First-principles data

CuMnO3 [No. 2], element: Mn | PBEsol+U+V | mean U by linear response: 7.49 eV | mean V to the ligands by linear response: 1.17 eV | d share of the valence-band top by PBEsol+U+V: 10 %
plumbous fluoride (PbF2) [No. 129] | r2SCAN+rVV10 | net magnetic moment: 0.00 μB/atom
Pb2ThSi2O8 [No. 143] | DD-r2SCANH with spin-orbit coupling | calculated band gap: 4.94 eV
NaYCdO3 [C2/m], start: HSE06 | GW (G0W0@HSE06) | calculated band gap: 4.54 eV
Hf5Mn3Ir2 [No. 166] | r2SCAN | net magnetic moment: 0.00 μB/atom
TlLuHgSe3 [Cmcm] | r2SCAN+rVV10 | density: 8.40 g/cm³ | energy above competing phases: 55 meV/atom | cohesive energy: 3.69 eV/atom
TmIr4Ga2B [P2/m] | r2SCAN | formation energy: -0.61 eV/atom
Fe2Hf5O13 [P2/m] | PBE | lead of parallel spins over the best other order: -518 meV per magnetic atom